First-principles data

At the ωB97M-V/SMD//B3LYP-D4 level, the second transition state in the aqueous cleavage of the Si-O bond of Si(OH)3-OTi(OH)3 (a cluster model of a silicate of Ti) by HF2⁻ (3 further explicit waters, etchant at 1 mol/L, associative path; at this point: Si-O breaks) shows a Si-O Wiberg bond order (bond to the leaving group) of 0.27, an intrinsic atomic orbital charge on the central Si of 1.92 e and an intrinsic atomic orbital charge on the leaving O of -0.73 e.
According to PBE0-D3(BJ), gaseous YCl2 has a Y-Cl distance (centre to ligand) of 2.416 Å, an intrinsic atomic orbital charge on the central Y of 0.84 e and a Bader charge on the central Y of 1.48 e.
According to ωB97M-V//r²SCAN+rVV10, the reaction Mo(CO)6 → Mo(CO)5* + CO at a full inhibitor layer of methanesulfonic acid (bound by MeSO3H + OH* → CH3SO3* + H2O; 3.6 per nm²) on a-Al2O3 with a surface OH coverage of 7.2 per nm² (1.11 nm² cell) (remark: not checked against measurements; an unconfirmed saddle; one patch of a glass that a learned potential made; the slab has a lower form) has a transition-state energy (relative to the separated reactants) of 2.24 eV and an activation barrier (from the adsorbed state) of 2.85 eV.
According to r²SCAN with HSE06 band edges, Cl at an interstitial site (Cl_i) in Al7BN8 in Cm (an ordered alloy, in the growth that favours it most, with chemical potentials relative to the elements of -1.63 eV for Cl) (remark: a lower state may be missing; the host itself is unstable; the chemical potentials are unsure; not checked against measurements) has a formation energy with Fermi level at valence band top (charge -1) of 8.03 eV.